Simulation summary

formula	symmetry	method	theoretical energy gap [eV]
TiSi2O6	P-31m	r2SCAN+rVV10	2.60